Simulation summary

| Crystal | Space group | Functional | Result |
|---|---|---|---|
| Hf4Zn3Ga | Pmmm | DFT-r2SCAN | Ga-site V_zz -4.13 ×10²¹ V/m²; gallium electric field gradient (EFG) asymmetry parameter 0.05; modulus of the gallium nuclear quadrupole coupling e²Qq/h 17.1 MHz; highest nuclear quadrupole resonance frequency of gallium 8.54 MHz |
| CmBO₃ | Pnma | DFT-r2SCAN | abs(m_s) on Cm (SOC) 6.29 μB |
| BaCaMgTe₃ | Cmcm | r²SCAN+rVV10 | modulus of the calcium nuclear quadrupole coupling e²Qq/h 0.155 MHz; highest nuclear quadrupole resonance frequency of calcium 0.031 MHz; Mg-site V_zz -0.65 ×10²¹ V/m²; magnesium electric field gradient (EFG) asymmetry parameter 0.68; modulus of the magnesium nuclear quadrupole coupling e²Qq/h 3.14 MHz; highest nuclear quadrupole resonance frequency of magnesium 0.876 MHz |
| K2AgBaBr5 | Cmc21 | r²SCAN+rVV10 | mean Bader effective charge Q_B of K 0.86 e; mean Bader effective charge Q_B of Ag 0.44 e; mean Bader effective charge Q_B of Ba 1.54 e; mean Bader effective charge Q_B of Br -0.74 e |
| Na₂PmS₄Y | P2/m | DFT-r2SCAN | electron DOS effective mass 1.0 m₀; effective density of states at the conduction band edge at 300 K 2.7e+19 per cm³; energy distance from the lowest conduction band to the next 0.03 eV; hole effective mass 1.3 m₀; m_dh* 2.8 m₀; N_V (300 K) 1.2e+20 per cm³ |
| Cu₂GaPd₄Sr | R-3m | DFT-r2SCAN | reflectivity (450 nm) 51 %; reflectivity (550 nm) 55 %; reflectivity (633 nm) 58 %; reflectivity (650 nm) 58 % |
| CuIn₄MgS₈ | R3m | DFT-r2SCAN | shortest Cu–S distance 2.33 Å; shortest In–S distance 2.46 Å; shortest Mg–S distance 2.58 Å |
| ordered Mg₀.₂Zn₀.₈Pd | P4/mmm | DFT-r2SCAN | single-crystal elastic constant C11 220 GPa; single-crystal elastic constant C12 89.1 GPa; single-crystal elastic constant C13 131 GPa; single-crystal elastic constant C33 170 GPa; single-crystal elastic constant C44 82.2 GPa; single-crystal elastic constant C66 57.2 GPa |
| Ga₃La₂Ru₂ | P-1 | DFT-r2SCAN | interband ε_2 at 3 eV 16; interband ε_2 at 5 eV 8.3 |
| Zr3Ni4Sb2As2 | I-42m | DFT-r2SCAN | slope of E_g versus pressure -1.0 meV/GPa; theoretical volume deformation potential of the band gap a_V 0.13 eV; theoretical logarithmic volume derivative of the minimum direct bandgap -0.37 eV; bulk modulus B 122 GPa |
| Ba₂CoF₆ | P-1 | r²SCAN+U | splitting between the top valence band and the next same-spin band 0.09 eV; energy separation between the spin-up and spin-down valence-band maxima 0.00 eV |
| CoKS₂ | P-3m1 | DFT-r2SCAN | energy above the hull (EAH) 49 meV per atom; E_coh 3.67 eV per atom; ρ 3.65 g/cm³ |
| LaTc2Si2B | P4/mmm | DFT-r2SCAN | D(E_F) 0.30 per eV per atom |
| CoSe₂Te | C2/m | DFT-r2SCAN | wavelength of the reflectance dip 650 nm; dip reflectivity R_dip 49 % |
| ordered GaAs₀.₂₅P₀.₇₅ | P-43m | DFT-r2SCAN | Ga 4s orbital occupancy per atom 1.0; centroid of the occupied Ga 4s PDOS (E_VBM = 0) -7.16 eV; Ga 4p orbital occupancy per atom 1.9; As 4s orbital occupancy per atom 1.4; centroid of the occupied As 4s PDOS (E_VBM = 0) -10.90 eV; As 4p orbital occupancy per atom 3.7 |
| I₆Na₂Zr | R-3 | DFT-HSE06 | theoretical energy band gap 2.6 eV |
| Al₄CoIrY₂ | Amm2 | DFT-r2SCAN | mean Bader effective charge Q_B of Y 1.65 e; mean Bader effective charge Q_B of Co -3.33 e; mean Bader effective charge Q_B of Ir -4.24 e; mean Bader effective charge Q_B of Al 1.07 e |
| NaRu(CO3)2 | R-3 | DFT-r2SCAN | modulus of the oxygen nuclear quadrupole coupling e²Qq/h 7.75 MHz; highest nuclear quadrupole resonance frequency of oxygen 2.09 MHz |
| Co₄Si₂Zr | P4₂/mnm | DFT-r2SCAN | spontaneous magnetization 0.77 T; spin polarization ratio at the Fermi level -23 % |
| C₃Ca₃Se | P1 | DFT-HSE06 | theoretical energy band gap 1.4 eV |
| NiZr₃ | Pnma | DFT-r2SCAN | L* 80; a* -1; CIELAB b* 3; CIELAB chroma C* 3 |
| AgAu₆Y₂ | C2/m | DFT-r2SCAN | ρλ along the worst axis 23.1 ×10⁻¹⁶ Ω m² |
| MnNi₄Pd | F-43m | DFT-r2SCAN | formation energy -0.1 eV per atom |
| LaPdBi | F-43m | r²SCAN+rVV10 | single-crystal elastic constant C11 142 GPa; single-crystal elastic constant C12 49.1 GPa; single-crystal elastic constant C44 30.9 GPa |
| K2TeF6 | P31c | r²SCAN shifted to the HSE06 gap | ordinary-ray index of refraction at a wavelength of 589 nm 1.59; refractive index along the c axis at 589 nm 1.51 |
| AsBaSr | P2₁/m | r²SCAN+rVV10 | net magnetic moment μ 0.0 Bohr magnetons per atom |
| GeHgS₄Sr | Ama2 | r²SCAN+rVV10 | E(VB) − E(VB−1) 0.06 eV |
| AgAu₇Ga₂ | I4/mmm | DFT-r2SCAN | mean Bader effective charge Q_B of Ag 0.30 e; mean Bader effective charge Q_B of Au -0.28 e; mean Bader effective charge Q_B of Ga 0.81 e |
| CaLaAgAl | F-43m | DFT-r2SCAN | Ca 3d PDOS at E_F (states/eV/Ca atom) 0.40; La 5d PDOS at E_F (states/eV/La atom) 0.82; La 4f PDOS at E_F (states/eV/La atom) 0.12; Ag 4d PDOS at E_F (states/eV/Ag atom) 0.079; Al 3p PDOS at E_F (states/eV/Al atom) 1.10 |
| BaGeS₃ | P2₁/c | r²SCAN+rVV10 | slope of E_g versus pressure -45.9 meV/GPa; theoretical volume deformation potential of the band gap a_V 1.73 eV; theoretical logarithmic volume derivative of the minimum direct bandgap 1.51 eV; bulk modulus B 37.6 GPa |
| AgAl₃Ba₂ | Cm | DFT-r2SCAN | Ba 5d PDOS at E_F (states/eV/Ba atom) 0.74; Ag 4d PDOS at E_F (states/eV/Ag atom) 0.070; Al 3p PDOS at E_F (states/eV/Al atom) 0.53 |
| Ag₂BaBr₈Np | P-1 | r²SCAN+rVV10 | Np atomic magnetic moment μ(Np) 2.98 μB |